Calculated properties

We ran DFT (LDA) on V_Se^× (site 4 of 4) in MnSb2Se4 (P-1) (28-atom cell) (remark: not the ground state; doubtful) and found that its spin polarisation near the Fermi level is 7.84 %.